First-principles data

SiH2Cl2 adsorbed on bare RuO2(110), coverage 0.85 per nm², reacted: split into SiHCl (on O and Ru), H (on O) and Cl (on Ru), 1 Si-H and 1 Si-Cl bonds opened by r2SCAN+rVV10 (remark: this method missed its lab check; the slab's magnetism is unchecked; the slab's magnetism is probably much exaggerated; other products may be lower) -> E_ads for reactive adsorption from the gas phase (negative if exothermic) -4.01 eV
atomic N adsorbed on β-Si3N4(10-10) with 4.5 NH2 and 4.5 NH per nm², coverage 0.76 per nm², reacted: N2H2 (with NH2 from the surface, on Si) by rev-vdW-DF2//r2SCAN+rVV10 (remark: not checked against measurements; other products may be lower) -> E_ads for reactive adsorption from the gas phase (negative if exothermic) -2.87 eV
HBr on fluorinated wurtzite ZnO(0001) (5.6 bridging F/nm²), coverage 0.92 per nm², reacted: split into Br (on Zn) and H (on O), 1 Br-H bond opened by ωB97M-V//r2SCAN+rVV10 (remark: not checked against measurements; the slab has an unscreened polarization field) -> E_ads for reactive adsorption from the gas phase (negative if exothermic) -1.60 eV
CF2 on Si(111) terminated by one F atom per surface Si atom, coverage 0.87 per nm², reacted: CF3 (with F from the surface, on Si) by ωB97M-V//r2SCAN+rVV10 (remark: not checked against measurements; an idealized termination; other products may be lower) -> E_ads for reactive adsorption from the gas phase (negative if exothermic) -1.17 eV
adsorbed SiBr4 on a bare monoclinic HfO2 (-111) surface, coverage 0.76 per nm², reacted: split into SiBr3 (on Hf and O) and Br (on Hf), 1 Br-Si bond opened by rev-vdW-DF2//r2SCAN+rVV10 (remark: not checked against measurements; other products may be lower) -> E_ads for reactive adsorption from the gas phase (negative if exothermic) -2.67 eV
acetic acid adsorbed on hydroxylated tetragonal SrTiO3(001), SrO-ended, with 3.3 OH that bridge two Sr and 3.3 lattice OH per nm², coverage 0.83 per nm², reacted: split into C2H3O2 (on Sr) and H (on O), 1 O-H bond opened by HSE06-D3//r2SCAN+rVV10 (remark: not checked against measurements; the real surface's reconstruction is left out; the surface is metastable, as it has a lower form; other products may be lower) -> E_ads for reactive adsorption from the gas phase (negative if exothermic) -2.08 eV
Pt(MeCp)Me3 adsorbed on bare Al (111), coverage 0.91 per nm², reacted: split into PtC3H9 (on Al) and C6H7 (on Al), 5 Pt-C bonds opened by r2SCAN+rVV10 (remark: this method missed its lab check; other products may be lower) -> E_ads for reactive adsorption from the gas phase (negative if exothermic) -1.92 eV
SiMe3Cl adsorbed on bare anatase TiO2(001), coverage 0.78 per nm², reacted: split into SiC3H9 (on O) and Cl (on Ti), 1 Si-Cl bond opened by ωB97M-V//r2SCAN+rVV10 (remark: not checked against measurements; the real surface's reconstruction is left out; the surface is metastable, as it has a lower form; other products may be lower) -> E_ads for reactive adsorption from the gas phase (negative if exothermic) -2.38 eV
RuCp2 adsorbed on bare diamond(100), with symmetric dimers (2×1), coverage 0.99 per nm², reacted: split into RuC10H8 (on C) and 2 × H (on C), 2 C-H bonds opened by rev-vdW-DF2//r2SCAN+rVV10 (remark: the same calculation in r2SCAN+rVV10 missed its lab check; other products may be lower) -> E_ads for reactive adsorption from the gas phase (negative if exothermic) -6.44 eV
H2O2 adsorbed on bare Pt(111), coverage 0.94 per nm², reacted: split into 2 × OH (on Pt), 1 O-O bond opened by r2SCAN+rVV10 (remark: this method missed its lab check; other products may be lower) -> E_ads for reactive adsorption from the gas phase (negative if exothermic) -2.76 eV
WF6 adsorbate on hydroxylated α-phase Al2O3(0001) with surface densities of 5.1 nm⁻² terminal OH and 5.1 nm⁻² bridging OH, coverage 0.73 per nm², reacted: WOF6 (with O from the surface, on Al) by RPBE-D3//r2SCAN+rVV10 (remark: not checked against measurements; other products may be lower) -> E_ads for reactive adsorption from the gas phase (negative if exothermic) -0.98 eV
EtSH adsorbed on α-cristobalite SiO2(101) with 4.9 OCH3 per nm², coverage 0.61 per nm², reacted: split into C3H8S (with CH3 from the surface, unbound) and H (on O), 1 S-H bond opened by ωB97M-V//r2SCAN+rVV10 (remark: not checked against measurements; other products may be lower) -> E_ads for reactive adsorption from the gas phase (negative if exothermic) -1.06 eV